formula & symmetry & case & method & remark & isotropic ¹⁷⁷Hf hyperfine coupling a [MHz] & axial ¹⁷⁷Hf hyperfine coupling b (A∥ = a + 2b) [MHz] \\
\hline
HfZrO$_4$ & Pc, monoclinic & substitutional N impurity at the O site neighboring a substitutional C impurity at the O site (N$_{\mathrm{O}}$–C$_{\mathrm{O}}$), polar orthorhombic phase, Hf and Zr in alternate (001) planes, charge 0, spin 1/2, on the O site with 2 Hf and 2 Zr at a mean 2.19 Å and the O site with 2 Hf and 2 Zr at a mean 2.19 Å, about C1 symmetry, nucleus: Hf with 6 O at 2.02 to 2.22 Å and 1 N at 2.41 Å, 3.63 Å from the atom with the most spin & hybrid DFT (HSE06) & the isotropic part lacks core polarization & 34.2 & 2.02 \\
monoclinic HfO2 & P21/c & Ca on Hf's site next to Ta on Hf's site, charge 0, spin 1/2, about C1 symmetry, nucleus: Hf with 7 O at 2.04 to 2.26 Å, 3.98 Å from the atom with the most spin & hybrid DFT (HSE06) & this charge is never the stable one; the isotropic part lacks core polarization & 7.49 & 3.16 \\